DFT results

Task: estimate the DFT (PBE) result for the (010) facet of nisbite (nickel diantimonide) (t_film = 15.9 Å).
Answer: ⟨dNN⟩ 2.530 Å, distance between the top and bottom atomic planes of the slab 14.54 Å and shortest interatomic distance d_min 2.487 Å

Q: What does DFT (PBEsol) give for the (100) surface of RuO2 [P42/mnm] (6.7 Å film)?
A: The ⟨dNN⟩ is 1.901 Å, the distance between the top and bottom atomic planes of the slab is 6.350 Å and the shortest interatomic distance d_min is 1.887 Å.

Q: What does DFT (PBE) give for the (100) surface of tetragonal Fe2As [P4/nmm] (7.3 Å film)?
A: The ⟨dNN⟩ is 2.450 Å, the distance between the top and bottom atomic planes of the slab is 6.311 Å and the shortest interatomic distance d_min is 2.400 Å.

Task: estimate the PBE+D3(BJ) result for a freestanding sheet of BiSbTe₃ [R3m] (1 ML).
Answer: ⟨dNN⟩ 3.051 Å, separation of the outermost nuclei along the surface normal 7.498 Å and a 4.292 Å

Q: What does DFT (PBEsol) give for a slab model of the (112̄0) surface of ScBC (t ≈ 7 Å, outermost Sc atoms replaced with Y)?
A: The ⟨dNN⟩ is 1.887 Å, the separation of the outermost nuclei along the surface normal is 6.640 Å and the shortest interatomic distance between a substituted site and the remainder of the film is 2.510 Å.

Task: estimate the DFT (PBEsol) result for the (112̄0) facet of PdNiIn₃ [P3m1] (t_film = 8.9 Å).
Answer: ⟨dNN⟩ 2.641 Å, distance between the top and bottom atomic planes of the slab 6.963 Å and shortest interatomic distance d_min 2.557 Å

Q: What does DFT (PBE) give for the (11-20) surface of CdSnPSb [R3m] (6.6 Å film)?
A: The ⟨dNN⟩ is 2.595 Å, the distance between the top and bottom atomic planes of the slab is 5.048 Å and the shortest interatomic distance d_min is 2.436 Å.

Task: estimate the DFT (PBEsol) result for a freestanding sheet of In₃AlGa₂S₆.
Answer: ⟨dNN⟩ 2.413 Å, separation of the outermost nuclei along the surface normal 4.929 Å, a 6.393 Å, average nearest-neighbor distance around Ga (CN = 4) 2.442 Å and average nearest-neighbor distance around Al (CN = 4) 2.410 Å

Q: What does PBE+D3(BJ) give for a sheet of HgSnSe3 [P3m1] (1 layer)?
A: The ⟨dNN⟩ is 2.720 Å, the separation of the outermost nuclei along the surface normal is 6.586 Å and the a is 3.964 Å.

Q: What does DFT (PBEsol) give for a slab model of the (010) surface of titanium monosilicide (t ≈ 8 Å, outermost Ti atoms replaced with Nb)?
A: The ⟨dNN⟩ is 2.618 Å, the separation of the outermost nuclei along the surface normal is 6.383 Å and the shortest interatomic distance between a substituted site and the remainder of the film is 2.619 Å.

Task: estimate the DFT (PBE) result for the (101̄0) facet of NbRu₃Al₂ [P3̄m1] (t_film = 7.5 Å).
Answer: ⟨dNN⟩ 2.575 Å, distance between the top and bottom atomic planes of the slab 6.045 Å and shortest interatomic distance d_min 2.550 Å

Task: estimate the DFT (r2SCAN) result for the (112̄0) facet of Y₄AgHg₂In [R3̄m] (t_film = 10.3 Å).
Answer: ⟨dNN⟩ 3.118 Å, distance between the top and bottom atomic planes of the slab 8.495 Å and shortest interatomic distance d_min 2.992 Å

Task: estimate the DFT (PBEsol) result for the (001) facet of orthorhombic platinum silicide (t_film = 8.9 Å).
Answer: ⟨dNN⟩ 2.399 Å, distance between the top and bottom atomic planes of the slab 7.850 Å and shortest interatomic distance d_min 2.373 Å

Q: What does DFT (PBE) give for the (001) facet of HfTa₂C₃ [Immm] (t_film = 14.4 Å)?
A: The ⟨dNN⟩ is 2.222 Å, the distance between the top and bottom atomic planes of the slab is 12.90 Å and the shortest interatomic distance d_min is 2.119 Å.

Task: estimate the DFT (PBE) result for the (100) facet of ordered PbSe₀.₂Te₀.₈ [C2/m] (t_film = 19.8 Å).
Answer: ⟨dNN⟩ 3.091 Å, distance between the top and bottom atomic planes of the slab 18.63 Å and shortest interatomic distance d_min 2.825 Å

Task: estimate the DFT (PBE) result for the (001) facet of Ga₂Al₂SiO₈ [C2/m] (t_film = 22.5 Å).
Answer: ⟨dNN⟩ 1.820 Å, distance between the top and bottom atomic planes of the slab 21.91 Å and shortest interatomic distance d_min 1.742 Å

Task: estimate the DFT (PBE) result for the (010) surface of Cs2AgCuO2 [C2/m] (5.9 Å film).
Answer: ⟨dNN⟩ 2.195 Å, distance between the top and bottom atomic planes of the slab 3.353 Å and shortest interatomic distance d_min 1.828 Å

Q: What does DFT (PBEsol) give for the (112̄0) facet of CV₂ [P3̄m1] (t_film = 4.3 Å)?
A: The ⟨dNN⟩ is 1.954 Å, the distance between the top and bottom atomic planes of the slab is 2.961 Å and the shortest interatomic distance d_min is 1.941 Å.

Q: What does DFT (PBEsol) give for the (11-20) surface of SrCdF4 [R-3m] (5.9 Å film)?
A: The ⟨dNN⟩ is 2.306 Å, the distance between the top and bottom atomic planes of the slab is 4.077 Å and the shortest interatomic distance d_min is 2.237 Å.

Task: estimate the DFT (PBEsol) result for the (010) facet of InGaAlN₃ [Cm] (t_film = 14.7 Å).
Answer: ⟨dNN⟩ 1.922 Å, distance between the top and bottom atomic planes of the slab 13.18 Å and shortest interatomic distance d_min 1.808 Å

Q: What does DFT (PBEsol) give for the (110) facet of B2 CoFe (t_film = 4.0 Å)?
A: The ⟨dNN⟩ is 2.333 Å, the distance between the top and bottom atomic planes of the slab is 1.988 Å and the shortest interatomic distance d_min is 2.333 Å.

Task: estimate the DFT (PBEsol) result for the (001) surface of Fe [Fm-3m] (5.1 Å film) (remark: doubtful).
Answer: ⟨dNN⟩ 2.382 Å, distance between the top and bottom atomic planes of the slab 3.316 Å and shortest interatomic distance d_min 2.382 Å

Q: What does DFT (PBE) give for the (010) facet of LiSbSe₂ [Cm] (t_film = 11.4 Å)?
A: The ⟨dNN⟩ is 2.607 Å, the distance between the top and bottom atomic planes of the slab is 8.564 Å and the shortest interatomic distance d_min is 2.515 Å.

Q: What does DFT (PBE) give for the (100) facet of tungsten diarsenide [C2/m] (t_film = 4.0 Å)?
A: The ⟨dNN⟩ is 2.549 Å, the distance between the top and bottom atomic planes of the slab is 2.236 Å and the shortest interatomic distance d_min is 2.542 Å.